DFT results

At the PBEsol level, hexagonal ZrCuAl (space group #189) shows a volume of 16.2 Å³ per atom.
According to r2SCAN, monoclinic ScGa3Al3N7 (space group #8) (-4.5% uniaxial strain along [010]) has a longest distance from Sc to its first shell of neighbours of 2.100 Å and a mean transverse strain of 1.063 %.